First-principles data

Q: What does r2SCAN+rVV10 give for the band of the skeletal bend at B bonded to two Cl and Si (mixed with the skeletal bend at Si bonded to B and three Si; motion of the slab's own bonds; one mode per cell) at the reacting site after the step BCl3(g) → BCl2* + Cl* (at the two atoms of one dimer (bare Si and bare Si)) on Si(001)-(2×1) slab with the remaining surface sites passivated by hydrogen (simulation cell of 2.4 nm²) (remark: the product may have lower forms)?
A: The harmonic frequency is 426 cm^-1.

Task: estimate the rev-vdW-DF2 result for the band of the antisymmetric C-H stretch of CH3 bonded to N (the 2nd highest in wavenumber of 3 such; 4 modes per cell) at the reacting site after the step O-H* + Hf(NEtMe)4 → O-Hf(NEtMe)3* + HNEtMe on α-cristobalite SiO₂(101) surface with 4.9 single silanol groups per nm² (simulation cell of 1.6 nm²) (remark: such values missed their lab check in r2SCAN+rVV10; the product may have lower forms).
Answer: intensity-weighted ⟨ν̃_harm⟩ 2957 cm^-1